Calculated properties

1. single N atom inserted into amorphous WN, in one cell, at the highest saddle of the easiest endless path, with nearby atoms N 1.75, W 1.86, W 1.93 Å away: r2SCAN meta-GGA (remark: a learned potential made the glass) imaginary vibrational frequency of N in the fixed host (lowest of three modes) 224 cm⁻¹, N local vibrational mode (LVM) frequency (middle of three, fixed host) 386 cm-1, highest of the three N vibrational frequencies with host atoms fixed 850 cm-1
2. surface reaction SiH2I2* → SiH2I* + I* on the Si-terminated IrSi(011) surface (axes b < a < c): harmonic transition-state theory on r2SCAN+rVV10//rev-vdW-DF2 (remark: the same calculation in rev-vdW-DF2 missed its lab check on barriers; it probably has a faster way to split; the saddle is mainly another motion than the bond's breaking; further bonds break past the saddle) base-10 logarithm of the forward reaction rate constant in s⁻¹ at 200 °C 9.5, base-10 logarithm of the forward reaction rate constant in s⁻¹ at 300 °C 10.0, base-10 logarithm of the forward reaction rate constant in s⁻¹ at 400 °C 10.3, lg(k_rev/s⁻¹) at 300 °C, site-normalised, unit coverages -8.8, common logarithm of the reaction probability per molecule striking the surface from the gas at 300 °C -0.1
3. gaseous Sn(tBu)(NMe2)2⁻, singlet, anion of: (tert-butyl)bis(dimethylamido)tin: ωB97X-D3(BJ) center–ligand internuclear distance R(Sn–C) 2.269 Å, smallest tin–nitrogen internuclear separation (central atom to ligand) 2.114 Å, longest Sn(center)–N(ligand) distance 2.143 Å, smallest C–Sn–N valence angle 96 degrees, θ_max(C–Sn–N) 99 degrees, ∠N–Sn–N 91 degrees
4. an O vacancy with added H near the interface of amorphous HfO2 on amorphous InGaZnO4, 0.0 Å into the amorphous HfO2 from interface 1: HSE06 hybrid DFT (remark: one site in one model) total spin magnetisation in charge state +1 0.00 μ_B, nearest-neighbor distance of the H atom, to Zn, charge state +1 1.677 Å, IAO charge of the H atom, charge state +1 -0.37 e
5. aqueous cleavage of the Si-O bond of Si(OH)3-OC2H5 (a cluster model of deposited SiO2) by HF2⁻, microsolvated by 3 extra waters, 1 mol/L etchant, associative route: r2SCAN-D4/SMD//B3LYP-D4 (remark: this method missed its lab check) reactant-complex free energy at 25 °C, referenced to the free reactants 0.8 kJ mol⁻¹, Gibbs free energy difference ΔG at 25 °C of transition state 1 (Si-F formation accompanied by H transfer) with respect to the sum of the isolated reactants 45.2 kJ mol⁻¹, relative free energy ΔG of the adduct IM1 at 25 °C (separated reactants taken as zero) 25.7 kJ mol⁻¹, Gibbs free energy of TS2 (2 H transfers) relative to the separated reactants at 25 °C 34.3 kJ mol⁻¹, ΔG of the second intermediate vs. separated reactants (adduct, 25 °C) 21.2 kJ mol⁻¹, G_rel of the product complex (25 °C, reference: infinitely separated reactants) -15.1 kJ mol⁻¹
6. C + Cr system (two neutral atoms in free space), lowest-energy state found, separate α and β spatial orbitals: scalar-relativistic r2SCAN expectation value of S² at a separation of 0.1 Å 0.00, expectation value of S² at a separation of 0.125 Å 0.00, expectation value of S² at a separation of 0.15 Å 0.00, expectation value of S² at a separation of 0.2 Å 0.00, expectation value of S² at a separation of 0.25 Å 0.00, expectation value of S² at a separation of 0.3 Å 0.00
7. α-cristobalite SiO2(101) with 4.9 single silanols per nm², reaction O-SiMe3* + SiH2Cl2 → O-SiH2Cl* + SiMe3Cl (inhibitor's displacement; following O-H* + SiMe3(NMe2) → O-SiMe3* + HNMe2; the grafted Si is bonded to one O of the surface), 1.63 nm² cell: r2SCAN+rVV10 (remark: not checked against measurements; other bonds change too) barrier for the back reaction of the adsorbed products 2.12 eV
8. Rh self-diffusion along the coincidence interface of Rh(111) with two sheets of graphene, 13:16 surface unit cell match, twist angle 13.9°, graphene strain -1.6% and -1.6%: r2SCAN+rVV10 (remark: the same calculation in r2SCAN missed its lab check; an idealized interface) energy barrier for rhodium-vacancy migration parallel to [-101] 1.46 eV, energy barrier for rhodium-vacancy migration parallel to [1-21] 1.46 eV, self-interstitial migration barrier along [-101] (Rh) 0.86 eV, self-interstitial migration barrier along [1-21] (Rh) 0.86 eV
9. amorphous Si3N4 with 4.3 NH2 and 4.3 NH per nm², reaction N-H* + Hf(NMe2)4 → N-Hf(NMe2)3* + HNMe2 (Hf(NMe2)4 = tetrakis(dimethylamido)hafnium) at a full inhibitor layer of butyltrihydroxysilane (bound by Si(nBu)(OH)3 + NH2* → SiC4H11O3* + NH3; 3.4 per nm²), less one molecule per cell,, 1.16 nm² cell: optB88-vdW//r2SCAN+rVV10 (remark: not checked against measurements; its edge-sharing tetrahedra may be unusually reactive; one patch of a glass that a learned potential made; the reference layer relaxed to a lower form; the slab has a lower form) energy of the adsorbed products relative to the separated reactants -0.25 eV
10. a-HfO2 with a surface OH coverage of 6.7 per nm², reaction O-[C3H9Si]* + HfCl4 → O-HfCl3* + [C3H9Si]Cl at a full inhibitor layer of (dimethylamino)trimethylsilane (bound by SiMe3(NMe2) + H* → SiC3H9* + C2H7N; 2.5 per nm²), less one molecule per cell,, 1.19 nm² periodic slab model: optB88-vdW//r2SCAN+rVV10 (remark: not checked against measurements; one patch of a glass that a learned potential made) ETS relative to the separated reactants -0.12 eV, barrier height measured from the adsorbed state 2.25 eV, energy of the adsorbed products relative to the separated reactants -1.25 eV, ΔEr for non-interacting reactants going to non-interacting products -0.41 eV
11. wurtzite AlN (space group P63mc), O on N's site, charge -1, atom: N with 4 Al at 1.83 to 1.91 Å, 4.2 Å from the defect: PBEsol ΔSCF on r2SCAN geometries (remark: such values missed their lab check) N 1s core-level shift (CLS) referenced to the ideal bulk crystal -0.92 eV
12. the gas-phase dissociation Ru(CO)4⁻ → Ru(CO)3⁻ + CO: ωB97M-V//ωB97X-D3(BJ) (remark: not checked against measurements) D(0 K) 1.73 eV